formula & theory & remark & result \\
\hline
gas-phase reaction BH2(NMe2) → BH + HNMe2 & PBE0-D3(BJ) & not checked against measurements & reaction enthalpy change, ΔH_rxn (298 K) 531.4 kJ/mol; ΔrS(298 K, 1 bar) 154 J/(mol K) \\
gas-phase ligand exchange Ru(CH3)Cp(CO)2 + SiH2Cl2 → RuCpCl(CO)2 + SiH2ClCH3 & r2SCAN-D4//ωB97X-D3(BJ) & not checked against measurements & enthalpy change from reactants to products at 298 K -5.5 kJ/mol \\